Simulation summary

C6H8O4 [P-1] by r²SCAN+SOC => spin splitting ΔE_VB 0.00 meV, valence-band spin-splitting coefficient α 0.00 eV Å, SOC-induced conduction-band spin splitting 0.00 meV, spin-splitting parameter α of the conduction band 0.00 eV Å
Ca3Cs2Br8 [C2/m] by r²SCAN+SOC => spin splitting ΔE_VB 0.00 meV, valence-band spin-splitting coefficient α 0.00 eV Å, SOC-induced conduction-band spin splitting 0.00 meV, spin-splitting parameter α of the conduction band 0.00 eV Å
ordered Hg0.5Cd0.5S [R-3m] by r²SCAN+SOC => spin splitting ΔE_VB 0.00 meV, valence-band spin-splitting coefficient α 0.00 eV Å, SOC-induced conduction-band spin splitting 0.00 meV, spin-splitting parameter α of the conduction band 0.00 eV Å
CsSbO3 [R-3] by r²SCAN+SOC => spin splitting ΔE_VB 0.00 meV, valence-band spin-splitting coefficient α 0.00 eV Å, SOC-induced conduction-band spin splitting 0.00 meV, spin-splitting parameter α of the conduction band 0.00 eV Å
C28H28Cu2I2N6S2 [P-1] by r²SCAN+SOC => spin splitting ΔE_VB 0.00 meV, valence-band spin-splitting coefficient α 0.00 eV Å, SOC-induced conduction-band spin splitting 0.00 meV, spin-splitting parameter α of the conduction band 0.00 eV Å
C14H12N4O3 [P-1] by r²SCAN+SOC => spin splitting ΔE_VB 0.00 meV, valence-band spin-splitting coefficient α 0.00 eV Å, SOC-induced conduction-band spin splitting 0.00 meV, spin-splitting parameter α of the conduction band 0.00 eV Å
PaS2O8I [P-3m1] by r²SCAN+SOC => spin splitting ΔE_VB 0.00 meV, valence-band spin-splitting coefficient α 0.00 eV Å, SOC-induced conduction-band spin splitting 0.00 meV, spin-splitting parameter α of the conduction band 0.00 eV Å
HfCu2Te2S [C2/m] by r²SCAN+SOC => spin splitting ΔE_VB 0.00 meV, valence-band spin-splitting coefficient α 0.00 eV Å, SOC-induced conduction-band spin splitting 0.00 meV, spin-splitting parameter α of the conduction band 0.00 eV Å
Ta2CdRa3O9 [P-3m1] by r²SCAN+SOC => spin splitting ΔE_VB 0.00 meV, valence-band spin-splitting coefficient α 0.00 eV Å, CB split-off energy 0.29 eV, SOC-induced conduction-band spin splitting 0.00 meV, spin-splitting parameter α of the conduction band 0.00 eV Å
AcZnSbO5 [C2/c] by r²SCAN+SOC => spin splitting ΔE_VB 0.00 meV, valence-band spin-splitting coefficient α 0.00 eV Å, SOC-induced conduction-band spin splitting 0.00 meV, spin-splitting parameter α of the conduction band 0.00 eV Å
C13H13N5O6 [P-1] by r²SCAN+SOC => spin splitting ΔE_VB 0.00 meV, valence-band spin-splitting coefficient α 0.00 eV Å, SOC-induced conduction-band spin splitting 0.00 meV, spin-splitting parameter α of the conduction band 0.00 eV Å
MgBrCl [P2_1/m] by r²SCAN+SOC => spin splitting ΔE_VB 0.00 meV, valence-band spin-splitting coefficient α 0.00 eV Å, SOC-induced conduction-band spin splitting 0.00 meV, spin-splitting parameter α of the conduction band 0.00 eV Å
C6H22Cl7N4Rh [C2/c] by r²SCAN+SOC => spin splitting ΔE_VB 0.00 meV, valence-band spin-splitting coefficient α 0.00 eV Å, SOC-induced conduction-band spin splitting 0.00 meV, spin-splitting parameter α of the conduction band 0.00 eV Å
Re2CaBa2N6 [C2/m] by r²SCAN+SOC => spin splitting ΔE_VB 0.00 meV, valence-band spin-splitting coefficient α 0.00 eV Å, SOC-induced conduction-band spin splitting 0.00 meV, spin-splitting parameter α of the conduction band 0.00 eV Å
C12H9Br3N2Zn [P-1] by r²SCAN+SOC => spin splitting ΔE_VB 0.00 meV, valence-band spin-splitting coefficient α 0.00 eV Å, SOC-induced conduction-band spin splitting 0.00 meV, spin-splitting parameter α of the conduction band 0.00 eV Å
RbCsGeTeS2 [C2/m] by r²SCAN+SOC => spin splitting ΔE_VB 0.00 meV, valence-band spin-splitting coefficient α 0.00 eV Å, SOC-induced conduction-band spin splitting 0.00 meV, spin-splitting parameter α of the conduction band 0.00 eV Å
Be2AcLiH8 [P-3] by r²SCAN+SOC => spin splitting ΔE_VB 0.00 meV, valence-band spin-splitting coefficient α 0.00 eV Å, SOC-induced conduction-band spin splitting 0.00 meV, spin-splitting parameter α of the conduction band 0.00 eV Å
Rb3NbO8 [I-42m] by r²SCAN+SOC => spin splitting ΔE_VB 0.00 meV, SOC-induced conduction-band spin splitting 0.00 meV
Cd2VO7P [Cm] by r²SCAN+SOC => spin splitting ΔE_VB 0.00 meV, SOC-induced conduction-band spin splitting 1 meV
C20H22N2O [P1] by r²SCAN+SOC => spin splitting ΔE_VB 0.00 meV, SOC-induced conduction-band spin splitting 0.00 meV
Ni3Cs2Se4 [Fmmm] by r²SCAN+SOC => spin splitting ΔE_VB 0.00 meV, valence-band spin-splitting coefficient α 0.00 eV Å, SOC-induced conduction-band spin splitting 0.00 meV, spin-splitting parameter α of the conduction band 0.00 eV Å
C16H13N3O5 [P21] by r²SCAN+SOC => spin splitting ΔE_VB 0.00 meV, SOC-induced conduction-band spin splitting 0.00 meV
PdLi2H4 [I4/mmm] by r²SCAN+SOC => spin splitting ΔE_VB 0.00 meV, valence-band spin-splitting coefficient α 0.00 eV Å, SOC-induced conduction-band spin splitting 0.00 meV, spin-splitting parameter α of the conduction band 0.00 eV Å
NbOICl2 [C2] by r²SCAN+SOC => spin splitting ΔE_VB 90 meV, valence-band spin-splitting coefficient α 0.40 eV Å, SOC-induced conduction-band spin splitting 10 meV